LaNi2Pt3 (Cmmm) by DFT-r2SCAN (remark: doubtful: it includes the strain energy of another functional's geometry) -> formation energy referenced to the P6/mmm phases of LaNi5 and LaPt5 -71.76 meV atom⁻¹